Computed values

We ran MACE-MPA-0 (machine-learned potential) on Ti2Cu3Ag3 (space group Pmm2) (+1.2% biaxial strain in the (001) plane) and found that its average volume per atom is 16 Å³/atom.